Simulation summary

We ran PBEsol + SOC on LaHf$_2$Ir$_2$ in I4/mmm and found that its resistivity at 300 K with current parallel to a is 43 μΩ·cm and its c-axis resistivity at 300 K is 72 μΩ·cm.